DFT results

bare RuAl (110) substrate, surface Ru atom (bonded to 6 Al and 4 Ru, and to 2 C of the adsorbate; 0.2 Å above the adsorbate-free surface's top heavy atom; one of 2 alike) beside reacted Cr(CO)6 (split into C5CrO5 (on Al and Ru) and CO (on Al and Ru)), coverage 1.00 per nm² by r2SCAN+rVV10 (remark: other products may be lower) => length of the shortest ruthenium–aluminum bond 2.58 Å, longest Ru-Al bond distance 2.74 Å, shortest Ru–Ru bond length 2.93 Å, d_max(Ru–Ru) 3.12 Å, shortest Ru(surface)–C(adsorbate) bond length 2.10 Å, largest Ru(surface)–C(adsorbate) bond distance 2.21 Å